First-principles data

(100) K2NaNbSe4 surface [I-42m, #121], film thickness 4.0 Å
functional: PET-OMat-S+D3(BJ) (machine-learned potential)
E_surf: 0.3 J/m²

(11-20) YNi2CuGa4 surface [R-3m, #166], film thickness 10.1 Å
functional: PBEsol
E_surf: 1.3 J/m²

(11-20) Si4C3Sn surface [R3m, #160], film thickness 6.6 Å
functional: PET-OMat-S (machine-learned potential)
E_surf: 1.3 J/m²

(010) Mg2SiO4 surface [Fddd, #70], film thickness 7.0 Å
functional: r2SCAN+D3(BJ)
E_surf: 1.3 J/m²